DFT results

We ran r2SCAN on W3Mo4 (Fmm2) (-0.8% uniaxial strain along [001]) and found that its D(E) averaged from about 0.2 eV below to about 0.2 eV above EF is 0.517 states/eV per atom, its strain energy is 1.113 meV/atom and its stress along the uniaxial loading direction (positive for tension) is -2.810 GPa. We ran r2SCAN on Ba4O3 (R-3m, #166) (at 1 GPa) and found that its lattice parameter a is 3.919 Å, its cell length c is 40.40 Å, its ρ is 5.538 g/cm3, its mean nearest-neighbor separation is 2.672 Å, its shortest Ba–neighbor distance in the first coordination shell is 2.623 Å and its distance from Ba to its farthest first-shell neighbor is 2.866 Å.